{"compound": "diamond cubic Si", "space_group": "Fd-3m", "system": "Ga on Si's site next to Te on Si's site, in its lowest form at each charge", "method": "DD-r²SCAN", "(+1/0) charge transition level above the VBM [eV]": 1.00, "rate of change with pressure of ET − EV for the (+1/0) level [meV/GPa]": -10, "∂(E_CBM − ε(+1/0))/∂P [meV/GPa]": -7}
{"compound": "isolated O adatom on an unsupported SnO monolayer", "method": "r²SCAN+rVV10 + spin-orbit coupling", "remark": "the adatom has sunk in, nearly as a split interstitial; such values missed their lab check", "(+2/0) charge transition level above the VBM [eV]": 0.17, "(+2/0) charge transition level below the CBM [eV]": 3.24, "Fermi-level position of the +2/0 charge-state transition, with the vacuum level as zero [eV]": -5.69}
{"compound": "wurtzite zinc monoxide", "space_group": "P63mc", "system": "Pb replacing Zn, spin magnetic moments of 1 and 0 μB in charge states +1 and 0, respectively", "method": "HSE06", "(+1/0) charge transition level above the VBM [eV]": 1.50, "(+1/0) charge transition level below the CBM [eV]": 1.05}
{"compound": "rock-salt lead monoselenide", "system": "C at an interstitial site", "method": "DD-RSH-CAM", "remark": "a lower state may be missing; spin-orbit coupling matters here, and is left out; a charge may not be stable; a less sure level; this method missed its lab check", "(+2/+1) charge transition level above the VBM [eV]": 0.03, "(+2/+1) charge transition level below the CBM [eV]": 0.50, "(+1/0) charge transition level above the VBM [eV]": 0.09, "(+1/0) charge transition level below the CBM [eV]": 0.45}
{"compound": "β-gallium sesquioxide", "system": "K replacing Ga, at the Ga site with 6 O neighbors (average distance 2.00 Å), spin moment 0 μB in the 0 charge state and 1 μB in the -1 charge state", "method": "r²SCAN", "remark": "one charge is never the lowest (negative U); this method missed its lab check", "(0/-1) charge transition level above the VBM [eV]": 0.55, "(0/-1) charge transition level below the CBM [eV]": 2.48}
{"compound": "As_Se defect in a free-standing 1T-HfSe2 monolayer", "method": "HSE06", "remark": "such values missed their lab check", "(+1/-1) charge transition level above the VBM [eV]": 0.30, "(+1/-1) charge transition level below the CBM [eV]": 1.06, "Fermi-level position of the +1/-1 charge-state transition, with the vacuum level as zero [eV]": -5.84}
{"compound": "Nb_Pt defect in a free-standing 1T-PtS2 monolayer", "method": "r²SCAN+rVV10", "remark": "such values missed their lab check", "(+1/0) charge transition level above the VBM [eV]": 0.98, "(+1/0) charge transition level below the CBM [eV]": 1.08, "Fermi-level position of the +1/0 charge-state transition, with the vacuum level as zero [eV]": -5.70, "(0/-1) charge transition level above the VBM [eV]": 2.25, "(0/-1) charge transition level below the CBM [eV]": -0.18, "Fermi-level position of the 0/-1 charge-state transition, with the vacuum level as zero [eV]": -4.43}
{"compound": "ZB gallium monoarsenide", "system": "S-vacancy pair (S_As–Va_As), spin magnetic moments of 1 and 0 μB in charge states +1 and 0, respectively", "method": "HSE06", "remark": "one charge is never the lowest (negative U)", "(+1/0) charge transition level above the VBM [eV]": 0.35, "(+1/0) charge transition level below the CBM [eV]": 1.00}
{"compound": "monoclinic zirconium(IV) oxide", "system": "Zn replacing Zr, spin magnetic moments of 0 and 1 μB in charge states 0 and -1, respectively", "method": "HISS", "remark": "one charge is never the lowest (negative U); this method missed its lab check", "(0/-1) charge transition level above the VBM [eV]": 2.28, "(0/-1) charge transition level below the CBM [eV]": 3.86}
{"compound": "HfSiO4 (hafnium(IV) silicate)", "space_group": "I41/amd", "system": "C replacing Hf", "method": "DD-RSH-CAM", "remark": "the carriers may be the host's own; a charge may not be stable", "(+4/+2) charge transition level above the VBM [eV]": 1.58, "(+4/+2) charge transition level below the CBM [eV]": 7.31, "(+2/+1) charge transition level above the VBM [eV]": 1.90, "(+2/+1) charge transition level below the CBM [eV]": 6.99}
{"compound": "wurtzite aluminium nitride", "space_group": "P63mc", "system": "Mo replacing Al, spin magnetic moments of 4 and 5 μB in charge states -1 and -2, respectively", "method": "HISS", "remark": "this method missed its lab check", "(-1/-2) charge transition level above the VBM [eV]": 5.63, "(-1/-2) charge transition level below the CBM [eV]": 0.99}
{"compound": "cubic scandium sesquioxide", "space_group": "Ia-3", "system": "Nb replacing Sc, at the 8a Wyckoff position with 6 O nearest neighbours, average distance 2.12 Å", "method": "r²SCAN with HSE06 band edges", "remark": "less sure for a partly filled d or f shell; the host's gap may be too narrow", "(+2/+1) charge transition level above the VBM [eV]": 3.57, "(+2/+1) charge transition level below the CBM [eV]": 2.13, "(+1/0) charge transition level above the VBM [eV]": 4.44, "(+1/0) charge transition level below the CBM [eV]": 1.25, "(0/-1) charge transition level above the VBM [eV]": 4.87, "(0/-1) charge transition level below the CBM [eV]": 0.82}